Calculated properties

Tl4Ca3Cl10 (I4/mmm) by r²SCAN+rVV10 → Tl 6s PDOS per atom integrated over occupied states 2.0, occupied Tl 6s band centre relative to the VBM -2.94 eV, Tl 6p PDOS per atom integrated over occupied states 0.6, Cl 3p PDOS per atom integrated over occupied states 5.7, occupied Cl 3p band centre relative to the VBM -1.17 eV
RbAgAu2S2 (#12) by r²SCAN+rVV10 → Rb 4p PDOS per atom integrated over occupied states 6.0, occupied Rb 4p band centre relative to the VBM -11.38 eV, Ag 4d PDOS per atom integrated over occupied states 9.8, occupied Ag 4d band centre relative to the VBM -4.13 eV, Au 5d PDOS per atom integrated over occupied states 9.6, occupied Au 5d band centre relative to the VBM -3.90 eV
KYb(C2O4)2·4H2O (#15) by r²SCAN+rVV10 → K 3p PDOS per atom integrated over occupied states 6.0, occupied K 3p band centre relative to the VBM -10.41 eV, Yb 5d PDOS per atom integrated over occupied states 1.1, occupied Yb 5d band centre relative to the VBM -4.50 eV, Yb 4f PDOS per atom integrated over occupied states 13, occupied Yb 4f band centre relative to the VBM -1.22 eV
Ba3Zn5In2O11 (#216) by r2SCAN → Ba 5p PDOS per atom integrated over occupied states 5.9, occupied Ba 5p band centre relative to the VBM -11.28 eV, Zn 3d PDOS per atom integrated over occupied states 9.9, occupied Zn 3d band centre relative to the VBM -4.56 eV, In 5s PDOS per atom integrated over occupied states 0.6, occupied In 5s band centre relative to the VBM -4.60 eV
Dy3Ir4Ge13 (#223) by r2SCAN → Dy 5d PDOS per atom integrated over occupied states 2.2, dysprosium 5d band centre (filled states only, Fermi level at zero) -3.71 eV, Ir 5d PDOS per atom integrated over occupied states 8.0, iridium 5d band centre (filled states only, Fermi level at zero) -3.75 eV, Ge 4s PDOS per atom integrated over occupied states 1.5, germanium 4s band centre (filled states only, Fermi level at zero) -8.72 eV
K2CdPt2O6 (#12) by r2SCAN → O 2p PDOS per atom integrated over occupied states 5.0, occupied O 2p band centre relative to the VBM -3.25 eV
Ta6RhSb (#200) by r2SCAN → Ta 5d PDOS per atom integrated over occupied states 4.1, tantalum 5d band centre (filled states only, Fermi level at zero) -2.39 eV, Rh 4d PDOS per atom integrated over occupied states 8.1, rhodium 4d band centre (filled states only, Fermi level at zero) -3.27 eV, Sb 5s PDOS per atom integrated over occupied states 1.4, antimony 5s band centre (filled states only, Fermi level at zero) -11.32 eV
InCrTe3 (#11) by r²SCAN+rVV10 → In 5s PDOS per atom integrated over occupied states 1.2, indium 5s band centre (filled states only, Fermi level at zero) -5.88 eV, In 5p PDOS per atom integrated over occupied states 1.7, Cr 3d PDOS per atom integrated over occupied states 4.8, chromium 3d band centre (filled states only, Fermi level at zero) -2.23 eV, Te 5s PDOS per atom integrated over occupied states 1.8
La6Ag2CN (P21/c) by r2SCAN → La 5d PDOS per atom integrated over occupied states 2.0, lanthanum 5d band centre (filled states only, Fermi level at zero) -1.47 eV, La 4f PDOS per atom integrated over occupied states 0.2, lanthanum 4f band centre (filled states only, Fermi level at zero) -1.50 eV, Ag 4d PDOS per atom integrated over occupied states 9.7, silver 4d band centre (filled states only, Fermi level at zero) -4.95 eV
La3Pt6Zn2 (Im-3m) by r2SCAN → La 5d PDOS per atom integrated over occupied states 2.2, lanthanum 5d band centre (filled states only, Fermi level at zero) -3.02 eV, La 4f PDOS per atom integrated over occupied states 0.2, lanthanum 4f band centre (filled states only, Fermi level at zero) -2.69 eV, Pt 5d PDOS per atom integrated over occupied states 9.0, platinum 5d band centre (filled states only, Fermi level at zero) -3.35 eV
FrRhF4 (#15) by r2SCAN → Rh 4d PDOS per atom integrated over occupied states 7.0, occupied Rh 4d band centre relative to the VBM -2.11 eV, F 2p PDOS per atom integrated over occupied states 5.6, occupied F 2p band centre relative to the VBM -4.32 eV
RhInGa (P-62m) by r2SCAN → Ga 4s PDOS per atom integrated over occupied states 1.1, gallium 4s band centre (filled states only, Fermi level at zero) -6.60 eV, Ga 4p PDOS per atom integrated over occupied states 2.0, gallium 4p band centre (filled states only, Fermi level at zero) -3.88 eV
HoNi4As2 (#136) by r2SCAN → Ho 5d PDOS per atom integrated over occupied states 2.4, Ni 3d PDOS per atom integrated over occupied states 8.9, nickel 3d band centre (filled states only, Fermi level at zero) -1.99 eV, As 4s PDOS per atom integrated over occupied states 1.5, arsenic 4s band centre (filled states only, Fermi level at zero) -12.54 eV, As 4p PDOS per atom integrated over occupied states 3.8
La3Ag7Si4 (#12) by r2SCAN → Si 3p PDOS per atom integrated over occupied states 3.2, silicon 3p band centre (filled states only, Fermi level at zero) -2.44 eV
NbNiRuZn (#119) by r2SCAN → Zn 3d PDOS per atom integrated over occupied states 9.9, zinc 3d band centre (filled states only, Fermi level at zero) -7.33 eV
Ba2AlPuS5 (#36) by r²SCAN+rVV10 → Ba 5p PDOS per atom integrated over occupied states 6.0, occupied Ba 5p band centre relative to the VBM -12.93 eV, Al 3p PDOS per atom integrated over occupied states 1.6, Pu 6d PDOS per atom integrated over occupied states 2.1, Pu 5f PDOS per atom integrated over occupied states 5.3, occupied Pu 5f band centre relative to the VBM -0.63 eV
Mo3Rh3Pt2 (#47) by r2SCAN → Mo 4d PDOS per atom integrated over occupied states 5.1, molybdenum 4d band centre (filled states only, Fermi level at zero) -3.16 eV, Rh 4d PDOS per atom integrated over occupied states 8.2, rhodium 4d band centre (filled states only, Fermi level at zero) -3.25 eV, Pt 5d PDOS per atom integrated over occupied states 8.8, platinum 5d band centre (filled states only, Fermi level at zero) -4.46 eV
Ti2PdZn5 (I4/mmm) by r2SCAN → Ti 3d PDOS per atom integrated over occupied states 3.2, titanium 3d band centre (filled states only, Fermi level at zero) -1.53 eV, Pd 4d PDOS per atom integrated over occupied states 9.6, palladium 4d band centre (filled states only, Fermi level at zero) -3.38 eV, Zn 3d PDOS per atom integrated over occupied states 10, zinc 3d band centre (filled states only, Fermi level at zero) -7.49 eV
C10H20O2 (#4) by r²SCAN+rVV10 → C 2p PDOS per atom integrated over occupied states 3.0, occupied C 2p band centre relative to the VBM -3.72 eV, H 1s PDOS per atom integrated over occupied states 0.7, occupied H 1s band centre relative to the VBM -4.33 eV, O 2p PDOS per atom integrated over occupied states 4.8, occupied O 2p band centre relative to the VBM -3.13 eV
K3NdBi2Se6 (#12) by r²SCAN+rVV10 → K 3p PDOS per atom integrated over occupied states 6.0, occupied K 3p band centre relative to the VBM -13.14 eV, Nd 5d PDOS per atom integrated over occupied states 1.8, Bi 6s PDOS per atom integrated over occupied states 2.0, occupied Bi 6s band centre relative to the VBM -9.68 eV, Bi 6p PDOS per atom integrated over occupied states 2.2
Ni6RhPt3 (#11) by r2SCAN → Ni 3d PDOS per atom integrated over occupied states 8.7, nickel 3d band centre (filled states only, Fermi level at zero) -2.16 eV, Rh 4d PDOS per atom integrated over occupied states 8.3, rhodium 4d band centre (filled states only, Fermi level at zero) -3.05 eV, Pt 5d PDOS per atom integrated over occupied states 9.0, platinum 5d band centre (filled states only, Fermi level at zero) -3.80 eV
SrTh2Se5 (#14) by r²SCAN+rVV10 → Th 6d PDOS per atom integrated over occupied states 2.3, Th 5f PDOS per atom integrated over occupied states 0.6, occupied Th 5f band centre relative to the VBM -1.51 eV, Se 4p PDOS per atom integrated over occupied states 4.6, occupied Se 4p band centre relative to the VBM -2.11 eV
CuAg3Au4 (#139) by r2SCAN → Cu 3d PDOS per atom integrated over occupied states 9.8, copper 3d band centre (filled states only, Fermi level at zero) -2.34 eV, Ag 4d PDOS per atom integrated over occupied states 9.9, silver 4d band centre (filled states only, Fermi level at zero) -4.71 eV, Au 5d PDOS per atom integrated over occupied states 9.8, gold 5d band centre (filled states only, Fermi level at zero) -4.48 eV
Mn2Pd8Te (Immm) by r2SCAN → Mn 3d PDOS per atom integrated over occupied states 5.4, manganese 3d band centre (filled states only, Fermi level at zero) -3.10 eV, Pd 4d PDOS per atom integrated over occupied states 9.4, palladium 4d band centre (filled states only, Fermi level at zero) -2.80 eV, Te 5s PDOS per atom integrated over occupied states 1.6, tellurium 5s band centre (filled states only, Fermi level at zero) -13.06 eV